When tetragonal BiMnIrO6 (space group P4_2nm) is calculated with r2SCAN+U, the number of electrons in occupied 5d states per Ir atom is 6.4, the mean energy of the filled iridium 5d states measured from the Fermi level is -4.14 eV, the number of electrons in occupied 2p states per O atom is 4.9 and the mean energy of the filled oxygen 2p states measured from the Fermi level is -4.13 eV.